{"compound": "bismuthinite (Bi2S3)", "method": "r2SCAN+rVV10", "Bi 6s electron count per atom (filled states)": 1.9, "normalized first moment of the occupied Bi 6s projected density of states about the VBM [eV]": -9.83, "Bi 6p electron count per atom (filled states)": 2.2, "S 3p electron count per atom (filled states)": 4.7, "normalized first moment of the occupied S 3p projected density of states about the VBM [eV]": -2.04}
{"compound": "Ca2Pt3CuAl4 intermetallic", "space_group": "P-4m2", "method": "r2SCAN meta-GGA", "Pt 5d electron count per atom (filled states)": 9.2, "band center ε_5d − E_F of occupied Pt states [eV]": -3.95, "Cu 3d electron count per atom (filled states)": 9.8, "band center ε_3d − E_F of occupied Cu states [eV]": -3.44, "Al 3p electron count per atom (filled states)": 2.4, "band center ε_3p − E_F of occupied Al states [eV]": -3.36}
{"compound": "cesium plutonium vanadium selenide CsPuVSe4", "space_group": "P21/m", "method": "r2SCAN+rVV10", "Cs 5p electron count per atom (filled states)": 6.0, "normalized first moment of the occupied Cs 5p projected density of states about the VBM [eV]": -8.82, "Pu 6d electron count per atom (filled states)": 2.1, "Pu 5f electron count per atom (filled states)": 5.4, "normalized first moment of the occupied Pu 5f projected density of states about the VBM [eV]": -0.90, "V 3d electron count per atom (filled states)": 3.7}
{"compound": "AgCrO4", "space_group": "Cmcm", "method": "r2SCAN meta-GGA", "Ag 4d electron count per atom (filled states)": 9.3, "band center ε_4d − E_F of occupied Ag states [eV]": -3.13, "Cr 3d electron count per atom (filled states)": 3.9, "band center ε_3d − E_F of occupied Cr states [eV]": -4.43, "O 2p electron count per atom (filled states)": 4.7, "band center ε_2p − E_F of occupied O states [eV]": -3.28}
{"compound": "CsFe2GeI8", "space_group": "P1", "method": "r2SCAN+U+rVV10", "Cs 5p electron count per atom (filled states)": 6.0, "normalized first moment of the occupied Cs 5p projected density of states about the VBM [eV]": -7.75, "Fe 3d electron count per atom (filled states)": 6.2, "normalized first moment of the occupied Fe 3d projected density of states about the VBM [eV]": -4.85, "Ge 4s electron count per atom (filled states)": 1.9, "normalized first moment of the occupied Ge 4s projected density of states about the VBM [eV]": -6.49}
{"compound": "C4Cl7Ga2O4Rh", "space_group": "P-1", "method": "r2SCAN+rVV10", "Ga 4s electron count per atom (filled states)": 0.9, "normalized first moment of the occupied Ga 4s projected density of states about the VBM [eV]": -8.40, "Ga 4p electron count per atom (filled states)": 0.9, "normalized first moment of the occupied Ga 4p projected density of states about the VBM [eV]": -3.29, "Rh 4d electron count per atom (filled states)": 8.0, "normalized first moment of the occupied Rh 4d projected density of states about the VBM [eV]": -2.43}
{"compound": "ordered Rb1.5K0.5AuBi", "space_group": "Pm", "method": "r2SCAN+rVV10", "Bi 6s electron count per atom (filled states)": 1.8, "normalized first moment of the occupied Bi 6s projected density of states about the VBM [eV]": -10.11, "Bi 6p electron count per atom (filled states)": 4.3, "normalized first moment of the occupied Bi 6p projected density of states about the VBM [eV]": -1.26}
{"compound": "antiperovskite OSnYb3", "space_group": "Pm-3m", "method": "r2SCAN meta-GGA", "Yb 5d electron count per atom (filled states)": 1.5, "band center ε_5d − E_F of occupied Yb states [eV]": -3.46, "Yb 4f electron count per atom (filled states)": 13.8, "band center ε_4f − E_F of occupied Yb states [eV]": -0.27, "Sn 5s electron count per atom (filled states)": 1.1, "band center ε_5s − E_F of occupied Sn states [eV]": -7.73}
{"compound": "C12H12BBrCdN8", "space_group": "P4/n", "method": "r2SCAN+rVV10", "Cd 4d electron count per atom (filled states)": 10, "normalized first moment of the occupied Cd 4d projected density of states about the VBM [eV]": -6.28, "B 2p electron count per atom (filled states)": 1.5, "normalized first moment of the occupied B 2p projected density of states about the VBM [eV]": -6.71, "C 2p electron count per atom (filled states)": 2.7, "normalized first moment of the occupied C 2p projected density of states about the VBM [eV]": -4.83}
{"compound": "thallium thulium bismuth selenide Tl3TmBi2Se6", "space_group": "C2/m", "method": "r2SCAN+rVV10", "Bi 6p electron count per atom (filled states)": 2.3, "Se 4p electron count per atom (filled states)": 4.6, "normalized first moment of the occupied Se 4p projected density of states about the VBM [eV]": -2.43}
{"compound": "potassium zinc nickel fluoride K3ZnNi2F9", "space_group": "P-3m1", "method": "r2SCAN+U", "F 2p electron count per atom (filled states)": 5.8, "normalized first moment of the occupied F 2p projected density of states about the VBM [eV]": -2.51}
{"compound": "Sr3RhZn3 intermetallic", "space_group": "C2/m", "method": "r2SCAN meta-GGA", "Rh 4d electron count per atom (filled states)": 9.0, "band center ε_4d − E_F of occupied Rh states [eV]": -1.86, "Zn 3d electron count per atom (filled states)": 10, "band center ε_3d − E_F of occupied Zn states [eV]": -7.24}
{"compound": "thallium calcium cerium sulfide Tl2CaCeS4", "space_group": "P2/m", "method": "r2SCAN+rVV10", "S 3p electron count per atom (filled states)": 4.7, "normalized first moment of the occupied S 3p projected density of states about the VBM [eV]": -2.11}
{"compound": "La8RuAg2C", "space_group": "P-1", "method": "r2SCAN meta-GGA", "La 5d electron count per atom (filled states)": 2.1, "band center ε_5d − E_F of occupied La states [eV]": -1.38, "La 4f electron count per atom (filled states)": 0.1, "band center ε_4f − E_F of occupied La states [eV]": -1.37, "Ru 4d electron count per atom (filled states)": 7.4, "band center ε_4d − E_F of occupied Ru states [eV]": -2.34}
{"compound": "Si2BAs", "space_group": "I-42d", "method": "r2SCAN meta-GGA", "Si 3p electron count per atom (filled states)": 2.4, "normalized first moment of the occupied Si 3p projected density of states about the VBM [eV]": -4.68, "B 2p electron count per atom (filled states)": 3.0, "normalized first moment of the occupied B 2p projected density of states about the VBM [eV]": -3.71, "As 4s electron count per atom (filled states)": 1.5, "normalized first moment of the occupied As 4s projected density of states about the VBM [eV]": -11.90}
{"compound": "yttrium rhodium tin germanide Y4RhSnGe4", "space_group": "C2/m", "method": "r2SCAN meta-GGA", "Y 4d electron count per atom (filled states)": 2.1, "band center ε_4d − E_F of occupied Y states [eV]": -2.54, "Rh 4d electron count per atom (filled states)": 8.4, "band center ε_4d − E_F of occupied Rh states [eV]": -2.83, "Sn 5s electron count per atom (filled states)": 1.4, "band center ε_5s − E_F of occupied Sn states [eV]": -7.41}
{"compound": "V2AuSn", "space_group": "I4/mmm", "method": "r2SCAN meta-GGA", "V 3d electron count per atom (filled states)": 4.0, "band center ε_3d − E_F of occupied V states [eV]": -1.69, "Au 5d electron count per atom (filled states)": 9.6, "band center ε_5d − E_F of occupied Au states [eV]": -5.62, "Sn 5s electron count per atom (filled states)": 1.4, "band center ε_5s − E_F of occupied Sn states [eV]": -8.58}
{"compound": "barium calcium tungsten nitride Ba2CaWN4", "space_group": "Pmmn", "method": "r2SCAN meta-GGA", "Ba 5p electron count per atom (filled states)": 5.9, "normalized first moment of the occupied Ba 5p projected density of states about the VBM [eV]": -12.21, "W 5d electron count per atom (filled states)": 3.7, "normalized first moment of the occupied W 5d projected density of states about the VBM [eV]": -3.34, "N 2p electron count per atom (filled states)": 4.4, "normalized first moment of the occupied N 2p projected density of states about the VBM [eV]": -1.99}
{"compound": "Cm2O2Se", "space_group": "P-3m1", "method": "r2SCAN meta-GGA", "Cm 6d electron count per atom (filled states)": 1.4, "centroid of the occupied Cm 6d PDOS (VBM set to zero) [eV]": -3.33, "Cm 5f electron count per atom (filled states)": 7.1, "centroid of the occupied Cm 5f PDOS (VBM set to zero) [eV]": -1.81, "O 2p electron count per atom (filled states)": 4.8, "normalized first moment of the occupied O 2p projected density of states about the VBM [eV]": -3.39}
{"compound": "Ba3ClInS4", "space_group": "I4/mcm", "method": "r2SCAN+rVV10", "Ba 5p electron count per atom (filled states)": 6.0, "normalized first moment of the occupied Ba 5p projected density of states about the VBM [eV]": -11.94, "In 5s electron count per atom (filled states)": 0.9, "normalized first moment of the occupied In 5s projected density of states about the VBM [eV]": -6.21, "In 5p electron count per atom (filled states)": 1.7, "S 3p electron count per atom (filled states)": 5.2}
{"compound": "bismuth phosphide BiP", "space_group": "C2/m", "method": "r2SCAN+rVV10", "Bi 6s electron count per atom (filled states)": 1.9, "band center ε_6s − E_F of occupied Bi states [eV]": -10.79, "Bi 6p electron count per atom (filled states)": 3.0, "band center ε_6p − E_F of occupied Bi states [eV]": -2.71, "P 3p electron count per atom (filled states)": 3.4, "band center ε_3p − E_F of occupied P states [eV]": -4.11}
{"compound": "potassium cerium scandium selenide K3CeSc3Se8", "space_group": "R-3m", "method": "r2SCAN+rVV10", "K 3p electron count per atom (filled states)": 6.0, "normalized first moment of the occupied K 3p projected density of states about the VBM [eV]": -13.32, "Ce 5d electron count per atom (filled states)": 2.2, "Ce 4f electron count per atom (filled states)": 1.0, "normalized first moment of the occupied Ce 4f projected density of states about the VBM [eV]": -0.65, "Sc 3d electron count per atom (filled states)": 1.6}
{"compound": "MnCu5Ga2 intermetallic", "space_group": "P4/mmm", "method": "r2SCAN meta-GGA", "Mn 3d electron count per atom (filled states)": 5.6, "band center ε_3d − E_F of occupied Mn states [eV]": -3.22, "Cu 3d electron count per atom (filled states)": 9.7, "band center ε_3d − E_F of occupied Cu states [eV]": -3.47, "Ga 4s electron count per atom (filled states)": 1.3, "band center ε_4s − E_F of occupied Ga states [eV]": -7.38}
{"compound": "CrPt9In2 intermetallic", "space_group": "P4/mmm", "method": "r2SCAN meta-GGA", "In 5p electron count per atom (filled states)": 2.1, "band center ε_5p − E_F of occupied In states [eV]": -4.81}